Computed values

| crystal | space group | system | experiment | theory | remark | energy of formation [eV/atom] |
|---|---|---|---|---|---|---|
| ZrSiC2 | R3m | - | - | LAK | doubtful: it includes the strain energy of another functional's geometry | -0.04 |
| WMo3S8 | Cm | sheet, 1 layer | - | r2SCAN+D3(BJ) | - | -0.96 |
| Sb4Te3S3 | - | sheet | - | LDA | - | -0.10 |
| alpha-quartz GeO₂ | - | - | formation enthalpy = -132.58 kcal/mol (hexagonal, 298 K, fluorine bomb calorimetry) | PBE | - | -1.59 |
| Si3GeO8 | P3m1 | - | - | SevenNet-0 (machine-learned potential) | - | -2.50 |
| tetragonal CuAuSn | I4/mmm | - | - | PBE | - | -0.11 |
| monoclinic Ge₂Sb₄SeTe₇ | Cm | - | - | SevenNet-0 (machine-learned potential) | doubtful: it includes the strain energy of another functional's geometry | -0.15 |
| CdI2-type HfS₂ | - | - | - | LDA | doubtful: it includes the strain energy of another functional's geometry | -1.70 |
| rhombohedral MgZnSe₂ | R3̄m | - | - | MACE-MPA-0 (machine-learned potential) | - | -0.82 |
| orthorhombic Sn₅ZnO₆ | Pmm2 | 2D slab, 1-layer | - | PBE+D3(BJ) | - | -1.19 |
| monoclinic ZnGeCl₆ | C2 | - | - | r2SCAN+rVV10 | doubtful: it includes the strain energy of another functional's geometry | -1.14 |
| orthorhombic PdNiSi₂ | Pmn2₁ | - | - | PBE | - | -0.44 |